With DFT (PBEsol), we obtain for a two-dimensional (2D) nanosheet of CdPbO₂ (biaxially strained in plane by +2%) an electron affinity of 2.42 eV.
Calculations on PtCo₃SiS₂ (R3̄m, #166) (at a pressure of 10 GPa) with DFT (PBEsol) yield a change in volume of -6.252 %.
With DFT (PBE), we obtain for VTaSe4 (Cmmm) a longest distance from V to its first shell of neighbours of 2.604 Å.
Calculations on Zn₃SSe₂ (Cmc2₁, #36) (-4.5% equibiaxial strain in (100), other strain components zero) with GLLB-SC yield an electron effective mass of 0.16 electron masses.
Calculations on Ti₂TaPd₃Ge₃ (Amm2, #38) with DFT (PBE) yield a density of states within about 0.2 eV of the Fermi level of 0.518 states/eV per atom.
With PBE+D3(BJ), we obtain for TiSnSe₄ (P2/m, #10) a formation energy of -0.68 eV per atom.
With DFT (PBEsol), we obtain for Al₂TiO₅ (Cmc2₁, #36) (+3% axial strain in the [010] direction) (remark: doubtful) an electron effective mass of 4.38 electron masses.
Calculations on MnCl2 (P42/nmc) (on the lattice of ZnCl2) with PBE+D3(BJ) yield a mean distance to the nearest neighbour of 2.344 Å and a mean distance from the Mn site to its 4 nearest neighbours of 2.344 Å.
Calculations on a sheet of Sb2STe2 (+2.25% biaxial strain in its plane) with PBE+D3 yield a lowest optical phonon at the zone centre (negative if imaginary) of 21.62 cm⁻¹.
Calculations on a two-dimensional (2D) nanosheet of ordered In₀.₅Ga₀.₅Se with revTPSS (remark: doubtful) yield an electron affinity of 4.22 eV.
With DFT (PBEsol), we obtain for Mn3SSe2 (C2/m) (+1.5% biaxial strain in the (010) plane) a magnetic moment of 0.00 μB per atom.
Calculations on YGaN₂ (P3m1, #156) (constrained to the InGaN₂ lattice) with DFT (PBEsol) yield an electron effective mass of 0.18 electron masses.
With DFT (PBE), we obtain for ordered Cd₀.₅Zn₀.₅O (P4̄m2, #115) a volume of 14.5 Å³ per atom.
Calculations on Ti₃Al₅ (Pmmm, #47) ((010) in-plane biaxial strain of +3%) with DFT (PBE) yield a calculated band gap of 0.00 eV.
With DFT (PBE), we obtain for ordered Sn₀.₁₂₅Si₀.₈₇₅C (R3m, #160) (-0.5% axial strain in the [0001] direction) (remark: doubtful: the gap is so narrow that the bands may be inverted) an electron effective mass of 0.31 electron masses.
Calculations on CSi₂N₄ (P2₁/m, #11) (+2% axial strain in the [010] direction) with DFT (PBEsol) yield a longest distance from Si to its first shell of neighbours of 1.754 Å and a mean transverse strain of -0.290 %.